First-principles data

tetragonal ordered HfSn0.5Ge0.5O4 (space group I-4m2), shear strain of +0.75% between the [110] and [001] directions | DFT-r2SCAN | electron effective mass m*: 0.45 m_e
monoclinic C5H5ClIN (space group P21/m), uniaxial [001] strain of -2.25% | HSE06+D3 | unit-cell parameter a: 6.986 Å | b-axis length: 6.607 Å | lattice parameter c: 8.306 Å | crystal density: 2.143 g/cc | mean distance to the closest neighbouring atom: 1.242 Å | shortest bond length from N to its first coordination sphere: 1.047 Å
orthorhombic C5H3Cl2N (space group Fmm2) | BEEF-vdW | heat of formation: -0.11 eV/atom
orthorhombic Cu2SnSe2Te (space group Cmc21), at 0.5 GPa | DFT-r2SCAN | calculated band-gap energy: 0.00 eV
monoclinic CsKLaBiS4 (space group P2/m), at the lattice parameters of CsKLaBiSe4 | DFT-HSE06 (remark: doubtful) | hole conductivity effective mass (directional harmonic mean): 0.858 m_e
TiMoCo6 (space group P-6m2) | DFT-PBEsol | volume per atom: 11.1 Å^3/atom
orthorhombic TiRu2Al5 (space group Pmmm) | HSE12s | volume per atom: 14.1 Å^3/atom
trigonal TaZr2S2Se4 (space group P3m1) | rev-vdW-DF2 | volume per atom: 23.5 Å^3/atom
In4SnSe8 (space group R3m), +3% uniaxial strain along [1-100], other dimensions held | DFT (LDA) | density of electronic states g(E) within roughly 0.4 eV on either side of the Fermi level: 0.408 states/eV per atom
orthorhombic YNiGe2 (space group Cmcm) | PBEsol+DMFT | largest lasting magnetic moment of any d shell in the paramagnetic regime: 0.039 μB | max. instantaneous d moment: 0.974 μB | mass enhancement factor: 1.086
tetragonal Na3AlF6 (sodium aluminum fluoride) (space group I4/mmm), at 5 GPa | DFT-HSE06 | calculated band-gap energy: 7.65 eV
trigonal Ge2SnS2Te (space group P-3m1) | DFT-PBEsol | volume per atom: 22.7 Å^3/atom
tetragonal ZrCd2 (space group I41/amd) | DFT-r2SCAN | calculated band-gap energy: 0.00 eV
Li8Sn (space group I4/mmm) | DFT (LDA) | density of electronic states g(E) within roughly 0.2 eV on either side of the Fermi level: 0.365 states/eV per atom
tetragonal ScPb2TaO6 (space group P4/mcc) | DFT-HSE06 | crystal density: 9.137 g/cc | mean distance to the closest neighbouring atom: 2.124 Å | unit-cell parameter a: 5.724 Å | lattice parameter c: 8.168 Å
cubic Ni4CrSe8 (space group F-43m) | DFT-HSE06 (remark: not the ground state; doubtful: the cells may be in different spin or electronic states, so their differences needn't come from the stated change) | heat of formation: -0.39 eV/atom
orthorhombic RuCoNi2 (space group Imm2), uniaxial [001] strain of -0.75% | DFT-PBEsol | unit-cell parameter a: 2.524 Å | b-axis length: 8.180 Å | lattice parameter c: 4.348 Å | crystal density: 10.27 g/cc | mean distance to the closest neighbouring atom: 2.495 Å | shortest bond length from Co to its first coordination sphere: 2.494 Å
hexagonal LuHI2 (space group P63/mmc), +1.6% [11-20] uniaxial strain, lateral dimensions fixed | HSE06+D3 | calculated band-gap energy: 3.79 eV
cubic Ca2ZnGe (space group Fm-3m) | AM05 | lowest optical phonon frequency at Γ (imaginary shown as negative): 95.41 cm-1
rhombohedral CsRb2Ag3As2 (space group R-3m), -4.5% (0001) biaxial strain | DFT-HSE06 | calculated band-gap energy: 1.76 eV
trigonal HfNbSe3Te (space group P3m1) | rVV10 | elastic stiffness c33: 47.88 GPa | elastic stiffness c44: 13.12 GPa | Poisson's ratio (Hill): 0.235
rhombohedral Fe4CoSn2 (space group R-3m), at 6 GPa | DFT-r2SCAN | unit-cell parameter a: 4.207 Å | lattice parameter c: 18.61 Å | crystal density: 9.077 g/cc | mean distance to the closest neighbouring atom: 2.470 Å | shortest bond length from Sn to its first coordination sphere: 2.599 Å | longest Sn–neighbour distance in the first coordination sphere: 3.181 Å
Ca2Ga2O5 (space group Ima2), +2% biaxial strain in the (001) plane | DFT-r2SCAN (remark: doubtful) | hole conductivity effective mass (directional harmonic mean): 1.047 m_e
chalcopyrite CuAlS2 (space group I-42d), +1% biaxial strain in the (001) plane, other dimensions held | PET-MAD-S 1.6 (machine-learned potential) | energy relative to the unstrained structure: 1.963 meV/atom | mean in-plane normal stress in the tension-positive convention: 1.676 GPa
orthorhombic Zr4Ti2WBi (space group Amm2) | SOGGA11 (remark: doubtful: it includes the strain energy of another functional's geometry) | heat of formation: -0.06 eV/atom
trigonal ordered HfS0.5Se1.5 (space group P3m1) | r²SCAN+D3(BJ) | heat of formation: -1.64 eV/atom
monoclinic K2AgMnBr6 (space group C2/m), (010)-layered antiferromagnetic order | DFT-r2SCAN | crystal density: 3.979 g/cc | mean distance to the closest neighbouring atom: 2.678 Å
tetragonal ordered SrZn2Ge0.5Si1.5 (space group P-4m2), +2% (001) biaxial strain | PET-MAD-S 1.6 (machine-learned potential) | volume per atom: 19.8 Å^3/atom
trigonal ordered TaPtSe2.5Te1.5 (space group P3m1) | DFT-HSE06 | density of electronic states g(E) within roughly 0.4 eV on either side of the Fermi level: 0.344 states/eV per atom
tetragonal Sr2SnO4 (strontium orthostannate) (space group P42/ncm) | DFT-r2SCAN | electron effective mass m*: 0.39 m_e
brookite titanium dioxide (space group Pbca), shear strain of +5.4% between the [001] and [100] directions | DFT-HSE06 | calculated direct band gap: 3.801 eV [observed: unstrained TiO2 (brookite, Pbca): band gap = 3.0 eV]
LiTaO3 (space group Pnma), at 3 GPa | DFT-PBEsol | calculated direct band gap: 2.831 eV [observed: LiTaO3 (R3c) at ambient pressure: smallest direct gap = 4.9 eV (298 K)]